Computed values

DFT-r2SCAN predicts that TaNbWMo in P4mm, No. 99 has a lattice constant a of 3.224 Å, a lattice constant c of 6.450 Å, a density of 13.71 g/cm³ and a mean distance to the nearest neighbour of 2.789 Å. Experimentally, TaNbWMo (bcc, Im-3m) has a density of 13.7 g/cm³. r2SCAN+rVV10 gives GaBr2 in C2/m (at 6 GPa) a lattice constant a of 9.183 Å, a lattice constant b of 6.650 Å, a lattice constant c of 5.203 Å, a density of 4.927 g/cm³, a mean distance to the nearest neighbour of 2.332 Å and a shortest distance from Br to its first shell of neighbours of 2.288 Å. In experiments on GaBr2 (phase not stated) at ambient pressure, the density is 3.471 g/cm³. DFT-r2SCAN gives Mo5Cu3Ni2 in Cm (at 10 GPa) a lattice constant a of 10.23 Å, a lattice constant b of 2.543 Å, a lattice constant c of 9.939 Å, a density of 10.15 g/cm³, a mean distance to the nearest neighbour of 2.496 Å and a mean distance from the Cu site to its 12 nearest neighbours of 2.617 Å. DFT-r2SCAN gives B5PAs3Sb in R3m, No. 160 (under biaxial strain of -0.5% in the (0001) plane) a lattice constant a of 3.404 Å, a lattice constant c of 41.99 Å, a density of 5.103 g/cm³, a mean distance to the nearest neighbour of 2.051 Å, a shortest distance from P to its first shell of neighbours of 1.952 Å and a longest distance from P to its first shell of neighbours of 2.060 Å.